Computed values

When rutile-phase TiO2 with 1 substitutional Sn on the Ti sublattice per 8-formula-unit supercell ((001) film at -2% biaxial strain, space group Immm) is calculated with r²SCAN+rVV10 (remark: not checked against measurements; functionals give different space groups), the strain energy relative to the stress-free cell is 29.7 meV per formula unit and the mean in-plane stress (positive if tensile) is -7.9 GPa.
When the perovskite modification of CaHfO3 ((001) film at +1% biaxial strain, space group P21/m) is calculated with PBEsol (remark: not checked against measurements), the strain energy relative to the stress-free cell is 13.8 meV per formula unit and the mean in-plane stress (positive if tensile) is 3.4 GPa.
When rutile TiO2 with 2 Al for Ti and 1 O vacancy in 16 formula units (lowest arrangement found, (110) film at -2% biaxial strain, space group Fmm2) is calculated with LDA (remark: not checked against measurements; the rutile cell can't hold a distortion that may lower it; for one orientation of the dopants), the strain energy relative to the stress-free cell is 42.6 meV per formula unit and the mean in-plane stress (positive if tensile) is -11.5 GPa.
We ran LDA on Zr-substituted perovskite SrTiO3 (1 Zr on Ti sites per 4 formula units) ((001) film clamped to the lattice of LaNiO3, space group P4) (remark: not checked against measurements; for one orientation of the dopants) and found that its strain energy relative to the stress-free cell is 125.3 meV per formula unit, its mean in-plane stress (positive if tensile) is -11.0 GPa and its imposed biaxial strain (positive if tensile) is -3.82 %.
We ran LDA on Ruddlesden-Popper Sr5Ti4O13 ((001) film clamped to the lattice of SrVO3, space group Ccce) (remark: not checked against measurements) and found that its strain energy relative to the stress-free cell is 191.2 meV per formula unit, its mean in-plane stress (positive if tensile) is -6.2 GPa and its imposed biaxial strain (positive if tensile) is -1.86 %.
When TiO2 with a rutile-type crystal structure ((100) film clamped to the lattice of RhO2, space group Pnn2) is calculated with r²SCAN+rVV10 (remark: not checked against measurements), the strain energy relative to the stress-free cell is 69.0 meV per formula unit, the mean in-plane stress (positive if tensile) is 5.3 GPa, the strain imposed on the film's plane through the basal lattice constant (positive if tensile) is -2.44 % and the strain imposed on the film's plane through lattice constant c (positive if tensile) is 4.56 %.
We ran LDA on an anatase TiO2 supercell of 8 formula units with 2 Ti replaced by Al and 1 O vacancy (lowest arrangement found, (001) film at 0% biaxial strain, space group P-1) (remark: not checked against measurements; the anatase cell is partly reconstructed; its symmetry isn't settled) and found that its strain energy relative to the stress-free cell is 0.0 meV per formula unit and its mean in-plane stress (positive if tensile) is 0.0 GPa.
When rutile TiO2 ((101) film clamped to the lattice of SnO2, space group Pc) is calculated with r²SCAN+rVV10 (remark: not checked against measurements), the strain energy relative to the stress-free cell is 116.2 meV per formula unit, the mean in-plane stress (positive if tensile) is 11.3 GPa, the strain imposed on the film's plane through the basal lattice constant (positive if tensile) is 3.56 % and the strain imposed on the film's plane through lattice constant c (positive if tensile) is 8.48 %.
We ran r²SCAN+rVV10 on Hf-substituted perovskite SrTiO3 (1 Hf on Ti sites per 4 formula units) ((111) film at 0% biaxial strain, space group P1) (remark: not checked against measurements; for one orientation of the dopants) and found that its strain energy relative to the stress-free cell is 1.5 meV per formula unit and its mean in-plane stress (positive if tensile) is 0.1 GPa.
When the perovskite modification of BaTiO3 ((111) film clamped to the lattice of SrRuO3, space group R3m) is calculated with r²SCAN+rVV10 (remark: not checked against measurements), the strain energy relative to the stress-free cell is 75.6 meV per formula unit, the mean in-plane stress (positive if tensile) is -8.8 GPa and the imposed biaxial strain (positive if tensile) is -2.40 %.
We ran PBEsol on the anatase phase of TiO2 ((112) film at -2% biaxial strain, space group C2/c) (remark: not checked against measurements) and found that its strain energy relative to the stress-free cell is 19.3 meV per formula unit and its mean in-plane stress (positive if tensile) is -4.6 GPa.
When Ba-substituted perovskite SrTiO3 (1 Ba on Sr sites per 4 formula units) ((111) film at 0% biaxial strain, space group Pm) is calculated with PBEsol (remark: not checked against measurements; for one orientation of the dopants), the strain energy relative to the stress-free cell is -0.2 meV per formula unit and the mean in-plane stress (positive if tensile) is 0.0 GPa.